First-principles data

formula; system; method; remark; result
amorphous In-Ga-Zn oxide (In:Ga:Zn = 5:1:3); O atom (neighbours Zn at 1.94 Å (which has 4 O), Zn at 1.98 Å (4 O), Zn at 2.01 Å (4 O), In at 2.28 Å (6 O)), defect-free, quenched sample 2, rearranged to a lower form, 1 eV broadening, energy scale calibrated to ZnO's measured peak; r²SCAN with a full core hole; "such values missed their lab check; a learned potential made the glass"; "O K-edge onset energy (σ = 0.25 Mb) 531.84 eV; O K-edge XAS centroid (528–548 eV) 538.49 eV; O K-edge XAS peak position (1st of 3 peaks) 534.6 eV; photon energy of O K-edge absorption peak 2 of 3 536.9 eV; O K-edge XANES peak position (peak 3 of 3) 542.9 eV"
a-InGaZnO₄ at a low density of 4.75 g/cm³; O atom (neighbours Ga at 1.89 Å (which has 4 O), Ga at 1.90 Å (4 O), In at 2.15 Å (5 O)), melt-quench model no. 2, without defects, 1 eV smearing, energy calibration from the experimental ZnO peak position; r²SCAN with a full core hole; "such values missed their lab check; a learned potential made the glass"; "O K-edge onset energy (σ = 0.25 Mb) 532.03 eV; O K-edge XAS centroid (528–548 eV) 538.43 eV; O K-edge XAS peak position (1st of 3 peaks) 533.4 eV; photon energy of O K-edge absorption peak 2 of 3 536.1 eV; O K-edge XANES peak position (peak 3 of 3) 538.5 eV"
amorphous In-Ga-Zn oxide (In:Ga:Zn = 1:1:2); O atom (neighbours Zn at 1.95 Å (which has 4 O), Zn at 2.04 Å (4 O), In at 2.05 Å (5 O), In at 2.14 Å (6 O)), defect-free, quenched sample 1, 1 eV broadening, energy scale calibrated to ZnO's measured peak; r²SCAN with half a core hole; "such values missed their lab check; a learned potential made the glass"; "O K-edge onset energy (σ = 0.25 Mb) 531.56 eV; O K-edge XAS centroid (528–548 eV) 539.08 eV; O K-edge XAS peak position (1st of 4 peaks) 534.5 eV; photon energy of O K-edge absorption peak 2 of 4 537.9 eV; O K-edge XANES peak position (peak 3 of 4) 541.1 eV; X-ray absorption peak energy Ep (O K edge, 4th of 4 peaks) 545.9 eV"
amorphous In-Ga-Zn oxide (In:Ga:Zn = 2:1:1); O atom (neighbours In at 2.07 Å (which has 6 O), In at 2.11 Å (5 O), In at 2.12 Å (5 O)), defect-free, quenched sample 4, 1 eV broadening, energy scale calibrated to ZnO's measured peak; r²SCAN with a full core hole; "such values missed their lab check; a learned potential made the glass"; "O K-edge onset energy (σ = 0.25 Mb) 531.24 eV; O K-edge XAS centroid (528–548 eV) 538.35 eV; O K-edge XAS peak position (1st of 4 peaks) 533.2 eV; photon energy of O K-edge absorption peak 2 of 4 537.6 eV; O K-edge XANES peak position (peak 3 of 4) 539.6 eV; X-ray absorption peak energy Ep (O K edge, 4th of 4 peaks) 544.5 eV"
amorphous In-Ga-Zn oxide (In:Ga:Zn = 1:1:4); "O atom (neighbours Zn at 1.87 Å (which has 4 O), Zn at 2.07 Å (4 O), In at 2.10 Å (5 O), Zn at 2.44 Å (5 O); 3.99 Å from the defect) at an O vacancy (charge 0; the missing O was bonded to 1 Ga and 2 Zn; nearest metals Ga at 1.5 Å, Zn at 1.7 Å, Zn at 1.7 Å, Zn at 3.4 Å and Zn at 3.4 Å), 1 eV broadening, energy scale calibrated to ZnO's measured peak"; LAK with a full core hole on r²SCAN geometries; "such values missed their lab check; a learned potential made the glass"; "O K-edge onset energy (σ = 0.25 Mb) 531.18 eV; O K-edge XAS centroid (528–548 eV) 538.15 eV; O K-edge XAS peak position (1st of 3 peaks) 532.9 eV; photon energy of O K-edge absorption peak 2 of 3 536.3 eV; O K-edge XANES peak position (peak 3 of 3) 538.9 eV"
In-Ga-Zn oxide (amorphous, 5:1:6 metal atomic ratio); O atom (neighbours Ga at 1.89 Å (which has 4 O), Zn at 2.04 Å (4 O), In at 2.13 Å (6 O), In at 2.44 Å (6 O)), melt-quench model no. 1, without defects, 1 eV smearing, energy calibration from the experimental ZnO peak position; LAK with a full core hole on r²SCAN geometries; "such values missed their lab check; a learned potential made the glass"; "O K-edge onset energy (σ = 0.25 Mb) 532.14 eV; O K-edge XAS centroid (528–548 eV) 538.39 eV; O K-edge XAS peak position (1st of 3 peaks) 534.2 eV; photon energy of O K-edge absorption peak 2 of 3 537.2 eV; O K-edge XANES peak position (peak 3 of 3) 543.6 eV"
In-Ga-Zn oxide (amorphous, 3:1:2 metal atomic ratio); "O atom (neighbours Zn at 1.97 Å (which has 3 O), Zn at 2.00 Å (4 O), Zn at 2.09 Å (4 O), In at 2.10 Å (5 O); 2.43 Å from the defect) at an O vacancy (charge 0; the missing O was bonded to 2 In and 2 Zn; nearest metals Zn at 1.7 Å, In at 2.0 Å, Zn at 2.3 Å, In at 2.5 Å and In at 3.2 Å), 1 eV broadening applied, energy calibrant: measured ZnO peak"; r²SCAN with half a core hole; "such values missed their lab check; a learned potential made the glass; it may ionize in a larger cell"; "O K-edge onset energy (σ = 0.25 Mb) 531.20 eV; O K-edge XAS centroid (528–548 eV) 538.62 eV; O K-edge XAS peak position (1st of 3 peaks) 533.8 eV; photon energy of O K-edge absorption peak 2 of 3 541.6 eV; O K-edge XANES peak position (peak 3 of 3) 544.4 eV"
In-Ga-Zn oxide (amorphous, 1:3:2 metal atomic ratio); O atom (neighbours Ga at 1.79 Å (which has 4 O), Zn at 1.93 Å (5 O), Zn at 1.94 Å (4 O)), melt-quench model no. 2, without defects, 1 eV smearing, energy calibration from the experimental ZnO peak position; r²SCAN with half a core hole; "such values missed their lab check; a learned potential made the glass"; "O K-edge onset energy (σ = 0.25 Mb) 532.01 eV; O K-edge XAS centroid (528–548 eV) 539.06 eV; O K-edge XAS peak position (1st of 2 peaks) 536.5 eV; photon energy of O K-edge absorption peak 2 of 2 538.3 eV"